First-principles data

Q: What does PBEsol+U+SOC give for InGd2O2 (I4/mmm)?
A: The mean density of states in a window of roughly ±0.2 eV centred on EF is 0.531 states/eV per atom, the highest spin moment of any atom is 6.846 Bohr magnetons and the maximum absolute site-resolved orbital moment m_orb is 0.005 Bohr magnetons.

Q: What does PBEsol give for Ga2Zn2YCa (P-3m1) (-1% biaxial strain in the (0001) plane)?
A: The mean density of states in a window of roughly ±0.2 eV centred on EF is 0.401 states/eV per atom, the strain energy is 2.101 meV per atom and the direction-averaged in-plane stress σip (positive for tension) is -1.593 GPa.